| Formula | Space group | Case | Theory | Result |
|---|---|---|---|---|
| rhombohedral As<sub>3</sub>Ga<sub>5</sub>N<sub>2</sub> | R3m | at a pressure of 3 GPa | r²SCAN | relative volume change -3.021 % |
| tetragonal LaMgNiSi<sub>2</sub> | I-4m2 | - | HSE06 | average DOS within approximately ±0.2 eV of the Fermi level 0.219 states/eV per atom |